We ran r2SCAN+U on a random alloy of BiFe0.375Al0.625O3 (space group R3c) and found that its heat of formation is -2.03 eV per atom.
We ran DFT (r2SCAN) on a self-trapped hole polaron in Sc6TeO12 (space group R-3) and found that its self-trapping energy E_ST is 0.67 eV, its energy level above the valence band maximum is 1.92 eV and its structural distortion energy ΔE_dist is 1.25 eV.
We ran DFT (r2SCAN) on a self-trapped hole in BaSr3O4 (space group Cmmm) and found that its self-trapping energy E_ST is 0.40 eV, its energy level above the valence band maximum is 1.06 eV and its structural distortion energy ΔE_dist is 0.66 eV.
When the N self-interstitial in Ba2ZnN2 (space group I4/mmm) is calculated with r2SCAN with HSE06 band edges, the number of unpaired electrons (q = +1) is 0.00, the number of unpaired electrons (q = 0) is 1 and the number of unpaired electrons (q = -1) is 0.00.
We ran DFT (r2SCAN) on a vacancy on the In sublattice neighboring a substitutional Zr impurity at the In site in bixbyite In2O3 (remark: the host may rearrange around Zr_In–v_In(+1)) and found that its pair binding energy (Zr_{In}^• + V_{In}^× -> (Zr_{In}–V_{In})^•, > 0 is attractive) is 0.54 eV.
When Ca2RuO4 (space group P21/c) is calculated with DFT (r2SCAN), the calculated VBM-to-CBM gap of the insulating spin channel is 1.63 eV.
We ran hybrid DFT (HSE06) on a vacancy on the N sublattice in anosovite-type Ta3N5 (Wyckoff position 8f (0, 0.05, 0.12)) and found that its (+3/+1) charge transition level above the VBM is 1.94 eV and its (+3/+1) charge transition level below the CBM is 0.30 eV.
When a neutral vacancy on the S sublattice in 6H-ZnS (lattice site 2a (0 0 0.13), μ_S at the S-rich limit) is calculated with DFT (r2SCAN), the E_f (unrelaxed) is 4.60 eV and the change in net magnetic moment is 0.0 μ_B.